DFT results

| Crystal | Space group | System | Functional | Remark | Ballistic electrical conductance per unit transverse length [G₀/nm] | Sharvin conductance per unit area [×10¹⁵ S/m²] | Ballistic conductance per area normalized to the bulk value | Conductivity normalised by its bulk value at the same constant τ |
|---|---|---|---|---|---|---|---|---|
| iridium silicide IrSi | Pnma | freestanding 1.26 nm (001) film, 16 atomic layers thick, terminated on each side by Si 0.89 Å above the next Ir plane before relaxation, current in the [100] direction at 300 K | RPBE on rescaled r2SCAN geometries | not checked against measurements | 3.08 | 0.188 | 0.953 | 0.696 |